Computed values

## CsGeSbBr6 [P312], with the lattice vectors of CsSnSbBr6
PBEsol+D3(BJ) results
calculated minimum direct energy gap: 2.478 eV

## ordered AlAs0.4Sb0.6 [R-3m], biaxially strained by -2% in the (11-20) plane
DFT-r2SCAN results
remark: doubtful
E_strain: 5.978 meV per atom

## SnSi5C6 [P31m]
DFT-PBEsol results
C13: 61.50 GPa
C33: 497.0 GPa
C44: 132.3 GPa
Poisson's ratio (Hill): 0.189
estimated Vickers hardness (empirical correlation): 24.39 GPa
longitudinal sound velocity v_l (polycrystalline): 10.11 km/s

## PtSnTe4 [P2/m]
PET-OMAD-S (machine-learned potential) results
remark: without LO-TO splitting
highest Γ-point phonon frequency: 177 cm-1

## HfLi2I6 [R-3]
rev-vdW-DF2 results
remark: doubtful: it includes the strain energy of another functional's geometry
E_form: -1.37 eV atom⁻¹

## Cu3La4Ge [Pmm2], biaxially strained by +0.8% in the (001) plane
PET-MAD-S 1.6 (machine-learned potential) results
lowest ω_opt(Γ) (< 0 if imaginary): 41.79 cm-1

## TaAsO [P2_1/c]
DFT-PBEsol results
V/N: 15.2 A^3/atom

## Zn2Hg2MgS5 [Imm2]
DFT-PBEsol results
reciprocal of the direction-averaged inverse hole effective mass: 0.337 m₀
isotropic shear modulus μ (Hill approximation): 21.61 GPa
Young's modulus (Voigt–Reuss–Hill average): 58.49 GPa
Poisson's ratio (Hill): 0.353
longitudinal sound velocity v_l (polycrystalline): 4.213 km/s

## K3Au3P2 [R-3m]
DFT-r2SCAN results
lowest ω_opt(Γ) (< 0 if imaginary): 43.11 cm-1
average high-frequency dielectric constant: 7.342
n_∞ (orientational average): 2.710

## ordered CoGa0.5Al0.5 [Fm-3m]
SOGGA results
near-Fermi-level density of states (DOS, window half-width ≈ 0.2 eV): 0.577 states/eV per atom
average Fermi velocity: 2.843 10⁵ m/s

## YGaO3 [Pcca]
r²SCAN+D3(BJ)-ATM results
reciprocal of the direction-averaged inverse hole effective mass: 0.923 m₀

## Al6PAs5 [C222], biaxially strained by +0.75% in the (001) plane
DFT-r2SCAN results
E_strain: 0.952 meV per atom
mean in-plane stress σ_∥ (positive = tensile): 0.903 GPa

## Mg3BeTe4 [Cm], uniaxially strained by -1.5% along [010], zero transverse strain
DFT-PBEsol results
E_strain: 1.325 meV per atom
uniaxial stress σ (positive in tension): -0.949 GPa

## A15 SnMo3 [Pm-3n]
DFT-PBEsol results
near-Fermi-level density of states (DOS, window half-width ≈ 0.4 eV): 0.579 states/eV per atom
isotropic shear modulus μ (Hill approximation): 111.8 GPa
Young's modulus (Voigt–Reuss–Hill average): 289.7 GPa
C11: 428.7 GPa
C12: 139.1 GPa
C44: 94.01 GPa

## h-BN [P63/mmc], +4.5% shear strain between [1-100] and [0001]
vdW-DF3-opt2 results
E_strain: 0.325 meV per atom
τ: 0.259 GPa

## Zn3Hg2Se4Te [R3m], biaxially strained by -0.5% in the (0001) plane
DFT-r2SCAN results
calculated minimum direct energy gap: 0.160 eV